WZ indium phosphide by r²SCAN+rVV10 -> elastic Debye temperature 300.9 K [measured: InP (zincblende, F-43m): Debye temperature = 321 K (0 K)]
gamma-MoC in P-6m2 by PBEsol -> elastic Debye temperature 823.5 K [measured: MoC (phase not stated): Debye temperature = 620 K]
Cu2InGaO4 in P2/m by LDA -> elastic Debye temperature 406.9 K
B3AlN2P2 in P3m1 by PBEsol -> elastic Debye temperature 961.4 K
Cs2PbO3 in Cmcm by PBEsol -> elastic Debye temperature 149.3 K
Ga2In2AsSb3 in Pm by MACE-MPA-0 (machine-learned potential) -> elastic Debye temperature 211.2 K
YSc2GaN4 in R-3m by r2SCAN -> elastic Debye temperature 642.0 K
GaInPSb in Pmm2 by PBE -> elastic Debye temperature 261.6 K
HfTiN2 in P4/mmm, on the lattice of HfZrN2 by r2SCAN -> elastic Debye temperature 565.4 K
Mg3SSe2 in P3m1 by PBEsol -> elastic Debye temperature 267.5 K
fluorite-type mercuric fluoride by r²SCAN+D4 -> elastic Debye temperature 200.8 K
In4Al2P5As in Pmm2 by PET-MAD-S 1.6 (machine-learned potential) -> elastic Debye temperature 326.5 K